{"compound": "rock-salt InAs", "space_group": "Fm-3m", "system": "(001) surface, 11.3 Å film", "method": "PET-MAD-S 1.6 (machine-learned potential)", "surface energy σ [J/m^2]": 0.40, "lab value": "InAs (F-43m): surface energy 0.43 J/m² (single crystal, (110) face, indentation)"}